| Crystal | Case | Method | Remark | Result |
|---|---|---|---|---|
| clean TiN(100) | reaction MoCl5 → MoCl4* + Cl* at a full inhibitor layer of octylphosphonic acid (bound by OctPO3H2 → PC8H18O3* + ½ H2; 5.0 per nm²), cell footprint 1.78 nm² | r2SCAN+rVV10 | not checked against measurements; an unconfirmed saddle | E_TS relative to the separated reactants -0.42 eV; transition-state destabilization by the inhibitor (positive if raised), inhibited minus uninhibited surface at their respective best sites 5.21 eV |
| clean (110) facet of W | reaction C4H11O3Si* + H2 → Si(nBu)(OH)3 + H* at a full inhibitor layer of butyltrihydroxysilane (bound by Si(nBu)(OH)3 → SiC4H11O3* + ½ H2; 5.4 per nm²), cell footprint 1.48 nm² | RPBE//r2SCAN+rVV10 | r2SCAN+rVV10 missed its lab check on layers' densities and losses; a higher saddle may lie on the way | E_TS relative to the separated reactants 1.53 eV; largest local barrier along the path, from an on-path minimum 1.25 eV |
| clean (0001) facet of Ru | reaction Cu(hfac)2 → Cu(hfac)* + hfac* (Cu(hfac)2 = bis(hexafluoroacetylacetonato)copper) at a full inhibitor layer of aniline (bound by aniline → C6H6N* + ½ H2; 1.9 per nm²), less one molecule per cell,, cell footprint 1.57 nm² | r2SCAN+rVV10 | not checked against measurements; from a constrained structure, not a true saddle | E_TS relative to the separated reactants -4.12 eV; transition-state destabilization by the inhibitor (positive if raised), inhibited minus uninhibited surface at their respective best sites 0.40 eV |
| (001)-oriented monoclinic HfO2 with an aminated surface of 3.8 NH2 bridges and 3.8 OH bridges per nm² | reaction O-H* + MoO2Cl2 → O-MoO2Cl* + HCl at a full inhibitor layer of aniline (bound by aniline + NH2* → C6H6N* + NH3; 3.8 per nm²), cell footprint 1.06 nm² | HSE06-D3(BJ)//r2SCAN+rVV10 | not checked against measurements; from a constrained structure, not a true saddle; the slab has a lower form | E_TS relative to the separated reactants 1.11 eV; activation energy E_a referenced to the adsorbed state 1.84 eV; transition-state destabilization by the inhibitor (positive if raised), inhibited minus uninhibited surface at their respective best sites 1.91 eV |
| clean (111) facet of Cu | reaction Ru(EtCp)2 → C14H17Ru* + H* (by C-H scission; Ru(EtCp)2 = bis(ethylcyclopentadienyl)ruthenium) at a full inhibitor layer of p-toluidine (bound by toluidine → C7H8N* + ½ H2; 4.0 per nm²), cell footprint 1.48 nm² | rev-vdW-DF2//r2SCAN+rVV10 | not checked against measurements | E_TS relative to the separated reactants 2.16 eV; activation energy E_a referenced to the adsorbed state 2.72 eV; transition-state destabilization by the inhibitor (positive if raised), inhibited minus uninhibited surface at their respective best sites 1.82 eV; ΔE, separated reactants → adsorbed products 1.56 eV |